RhTeCl in C2/m, no. 12 by r2SCAN and r2SCAN+rVV10 -> high-frequency dielectric constant 9.90, lattice contribution to the permittivity ε_latt 3.36, n 3.15, optical birefringence 0.751, reflectance in the transparent region below the gap 0.268, α_e 12.5 Å³ per formula unit
GeSi3O8 in P3_221, no. 154 by r2SCAN -> high-frequency dielectric constant 2.50, lattice contribution to the permittivity ε_latt 2.32, n 1.58, optical birefringence 0.012, reflectance in the transparent region below the gap 0.051, α_e 12.3 Å³ per formula unit
ZnSeO3·H2O in P2_1/c, no. 14 by HSE06 -> high-frequency dielectric constant 3.03, n 1.74, optical birefringence 0.140, reflectance in the transparent region below the gap 0.073, α_e 8.29 Å³ per formula unit
BaZrGe3O9 in P-6c2, no. 188 by r2SCAN -> high-frequency dielectric constant 3.11, lattice contribution to the permittivity ε_latt 7.30, n 1.76, optical birefringence 0.028, reflectance in the transparent region below the gap 0.076, α_e 21.6 Å³ per formula unit
MnSn(BO3)2 in R-3, no. 148 by HSE06 -> high-frequency dielectric constant 3.30, n 1.82, optical birefringence 0.109, reflectance in the transparent region below the gap 0.084, α_e 10.5 Å³ per formula unit; vs observed: refractive index = 1.854 (tusionite, at 589 nm)
TlCuZrS3 in Cmcm, no. 63 by HSE06 -> high-frequency dielectric constant 8.32, n 2.88, optical birefringence 0.361, reflectance in the transparent region below the gap 0.235, α_e 22.1 Å³ per formula unit
Gd2ZnO4 in C2/m by HSE06 -> high-frequency dielectric constant 3.69, n 1.92, optical birefringence 0.050, reflectance in the transparent region below the gap 0.100, α_e 11.6 Å³ per formula unit
Li2O2 in P-6m2, no. 187 by HSE06 -> high-frequency dielectric constant 2.67, n 1.63, optical birefringence 0.285, reflectance in the transparent region below the gap 0.058, α_e 2.79 Å³ per formula unit